compound	symmetry	functional	result
strontium magnesium manganese nitride (SrMg2MnN4)	Pmn21, orthorhombic	r2SCAN	magnitude of the Mg quadrupole coupling constant 5.71 MHz; highest pure quadrupole resonance frequency of magnesium 1.65 MHz; principal EFG component Vzz at the Mn site 6.01 ×10²¹ V/m²; asymmetry parameter of the electric field gradient at Mn 0.00; magnitude of the Mn quadrupole coupling constant 47.9 MHz; highest pure quadrupole resonance frequency of manganese 14.4 MHz
Ni2O(PO4)	Pnma, orthorhombic	r2SCAN+U	worst-axis ρ0λ 182 ×10⁻¹⁶ Ω m²; current spin polarization 100 %
Y4AsTe2Se	P2/m	r2SCAN+rVV10	mean atoms-in-molecules (AIM) basin volume for Y 16.5 Å3; mean atoms-in-molecules (AIM) basin volume for As 33.7 Å3; mean atoms-in-molecules (AIM) basin volume for Te 40.0 Å3; mean atoms-in-molecules (AIM) basin volume for Se 32.1 Å3
Zr2Pd2InBi	I-42d	r2SCAN	shear modulus 52.7 GPa; Young's modulus (Y) 138 GPa; negative ratio of transverse to axial strain 0.31; calculated density 9.02 g/cc; bulk modulus 118 GPa; AU 0.08
CsRb2LaBr6	P21/c	r2SCAN	Eg (r2SCAN, no SOC) 4.56 eV
CuInZrTeSe2	Cmcm, orthorhombic	r2SCAN+rVV10	volume-specific absorption cross-section σ_abs/V of a small sphere in H₂O (400–700 nm) 12 μm²/μm³; volume-specific absorption cross-section σ_abs/V of a small sphere in H₂O (700–1350 nm) 1.7 μm²/μm³
Ag2AuAsSe4	I-4, tetragonal	r2SCAN+rVV10	ΔEf 0.00 eV atom⁻¹
La-Cu-Ga-Al compound La2Cu4GaAl3	P-4m2, tetragonal	r2SCAN	reflectivity for light of wavelength 450 nm 50 %; reflectivity for light of wavelength 550 nm 51 %; reflectivity for light of wavelength 633 nm 53 %; reflectivity for light of wavelength 650 nm 54 %
Tb4FeGa6Ge6	Im-3m	r2SCAN	shear modulus 39.8 GPa; Young's modulus (Y) 103 GPa; negative ratio of transverse to axial strain 0.29; calculated density 8.09 g/cc; bulk modulus 82.8 GPa; AU 0.14
C11H12Cl4CuN2	C2/c, monoclinic	r2SCAN+rVV10	net magnetic moment μ 0.03 Bohr magnetons per atom
Ga13Sn3	Amm2	r2SCAN	number of 5p electrons per tin atom in filled states 2.2; occupied Sn 5p band center relative to the Fermi level -3.29 eV
KLiPaTe3	Cmcm	r2SCAN+rVV10	electron DOS effective mass 9.5 mₑ; conduction-band effective DOS at 300 K 7.3e+20 per cm³; gap to the next-higher conduction band in the same spin channel 0.00 eV; effective hole mass for density of states calculations 28 mₑ; effective valence band density of states (300 K) 3.7e+21 per cm³; E(VB) − E(VB−1) in the spin channel of the valence-band maximum 0.00 eV